DFT results

[PW91] In2GaAlN4 (Pm) (remark: doubtful: it includes the strain energy of another functional's geometry): energy of mixing from Ga3AlN4 and In3AlN4 in the Pm structure = -1.270 meV/atom